According to TASK, Y on Hf's site near the interface of monoclinic HfO2(001) on amorphous SiO2 (0.9 Å into the monoclinic HfO2 from interface 2, at a site bonded to 7 O) (remark: one site in one model; a metastable level in HSE06; involves a charge at which the stack's own anions bond to each other; the same calculation in HSE06 missed its lab check) has a (+1/0) charge transition level above the VBM of monoclinic HfO₂ of 0.60 eV.